According to MACE-MPA-0 (machine-learned potential), rhombohedral Ge4SnSe5 (space group R-3m, #166) has a Hill-averaged shear modulus GH of 29.02 GPa, a Hill Young's modulus EH of 74.78 GPa, an elastic stiffness c11 of 95.84 GPa, an elastic stiffness c12 of 31.49 GPa, an elastic stiffness c13 of 48.65 GPa and an elastic stiffness c33 of 80.91 GPa. According to MACE-MPA-0 (machine-learned potential), tetragonal InPbO2 (space group P4/mmm, #123) has a Hill-averaged shear modulus GH of 29.76 GPa, a Hill Young's modulus EH of 78.12 GPa, an elastic stiffness c11 of 101.3 GPa, an elastic stiffness c12 of 54.91 GPa, an elastic stiffness c13 of 45.93 GPa and an elastic stiffness c33 of 129.8 GPa. According to MACE-MPA-0 (machine-learned potential), NbMo2 (space group P-3m1) has a Hill-averaged shear modulus GH of 93.05 GPa, a Hill Young's modulus EH of 251.3 GPa, an elastic stiffness c11 of 399.2 GPa, an elastic stiffness c12 of 209.1 GPa, an elastic stiffness c13 of 236.4 GPa and an elastic stiffness c33 of 362.8 GPa. According to MACE-MPA-0 (machine-learned potential), orthorhombic In2GaSb3 (space group C222, #21) has a Hill-averaged shear modulus GH of 19.83 GPa, a Hill Young's modulus EH of 51.67 GPa, a frequency of the highest optical mode at Γ in the computed cell of 191.2 1/cm and an energy relative to the ordered I-4m2 structure of -3.294 meV atom⁻¹.